Calculated properties

formula & space group & functional & mean atomic volume [A^3/atom] \\
\hline
orthorhombic SrAlP & Pnma, No. 62 & DFT-r2SCAN & 24.6 \\